When the Zr_La-F_O complex in A-La2O3 (charge +1, spin 1/2, on the O site with 6 La at a mean 2.73 Å, about C1 symmetry, nucleus: O with 1 Zr at 2.16 Å and 3 La at 2.49 to 2.64 Å, 2.16 Å from the atom with the most spin) is calculated with HSE06, the principal component of A(¹⁷O) with the smallest absolute value is -12.7 MHz, the ¹⁷O A-tensor eigenvalue of intermediate magnitude is -12.7 MHz, the largest-magnitude principal value of the ¹⁷O hyperfine tensor is -18.0 MHz and the core-polarization contribution to the ¹⁷O isotropic hyperfine coupling constant is 0.75 MHz.